First-principles data

Formula; Symmetry; System; Method; Remark; Surface energy [J m-2]
IrNiScTi (110); F-43m; 8.8 Å slab; LDA; doubtful: it includes the strain energy of another functional's geometry; 1.95
Bi3PS3 (010); P21/m; 8.1 Å slab; PBEsol; -; 0.37
LaScNi2Ga2; P-3m1; (10-10) surface, 11.0 Å film; r²SCAN; -; 1.70
Sr3Au2Sn2; C2/m; (001) surface, 15.1 Å film; HSE06; doubtful: it includes the strain energy of another functional's geometry; 0.72
Ta7Ni6; R-3m; (10-11) surface, 4.2 Å film; r²SCAN+rVV10; -; 3.26
Cu7Rh3 (110); C2/m; 14.1 Å slab; r²SCAN+SOC; doubtful: it includes the strain energy of another functional's geometry; 2.05
Ir8Ti (110); I4/mmm; 17.2 Å slab; r²SCAN; -; 2.93
GaHf2Ni2 (101); P4/mbm; 11.8 Å slab; SevenNet-0 (machine-learned potential); -; 1.83
Mg6CuZn; I4/mmm; (100) surface, 8.8 Å film; PBEsol; -; 0.85
SrRhSn; P4/nmm; (100) surface, 9.0 Å film; WC; doubtful: it includes the strain energy of another functional's geometry; 0.81
In4IrSc5 (110); P4/mmm; 4.5 Å slab; PBEsol; -; 1.16
CaIrY (110); F-43m; 21.4 Å slab; vdW-DF-cx; doubtful: it includes the strain energy of another functional's geometry; 1.19
CaNb2O6; C2/m; (010) surface, 3.8 Å film; PBEsol; -; 0.74
Sc2InN3; Pmmn; (001) surface, 9.6 Å film; BEEF-vdW; doubtful: it includes the strain energy of another functional's geometry; 1.61
Co4Fe (101); I4/m; 7.6 Å slab; r²SCAN; -; 2.87
MoNbW2 (010); Immm; 6.7 Å slab; AM05; doubtful: it includes the strain energy of another functional's geometry; 3.51
Ca2FP (010); Pmmn; 4.2 Å slab; SevenNet-l3i5 (machine-learned potential); -; 0.60
η-AuSn4 (100); Ccce; 9.8 Å slab; HSE06; doubtful: it includes the strain energy of another functional's geometry; 0.56
Rh2YZn4 (100); P42/mnm; 11.0 Å slab; PBEsol; -; 1.72
YP5; P21/m; (001) surface, 10.3 Å film; PET-OMat-S+D3(BJ) (machine-learned potential); -; 1.60
VHfTaO6; P42nm; (100) surface, 7.1 Å film; CHGNet 0.3.0 (machine-learned potential); -; 0.90
Ag2LaY (110); P4/mmm; 10.3 Å slab; PET-OMat-S (machine-learned potential); -; 0.71
GeO4Ra2 (001); I4/mmm; 13.3 Å slab; HSE12s; doubtful: it includes the strain energy of another functional's geometry; 0.21
CaIrSn; P4/nmm; (100) surface, 8.8 Å film; MACE-MPA-0 (machine-learned potential); -; 0.76
CoIrTa (10-10); P63/mmc; 3.7 Å slab; PET-OMat-S (machine-learned potential); -; 2.40
AgAu (001); Imma; 14.2 Å slab; r²SCAN; -; 1.04
MnAlSi; Pnma; (010) surface, 4.5 Å film; r²SCAN; doubtful: it includes the strain energy of another functional's geometry; 2.12
CuSc3 (010); Pnma; 4.3 Å slab; r²SCAN; -; 1.57
Al3CoIrRh (110); P4mm; 8.3 Å slab; LDA; doubtful: it includes the strain energy of another functional's geometry; 2.37
LaAg2Sn; P63/mmc; (10-10) surface, 12.4 Å film; HSE06; doubtful: it includes the strain energy of another functional's geometry; 0.97
Rh2ScSi2 (100); I4/mmm; 5.9 Å slab; r²SCAN; -; 2.12
BaMg2PtAu; I4mm; (100) surface, 8.7 Å film; PBEsol; -; 0.88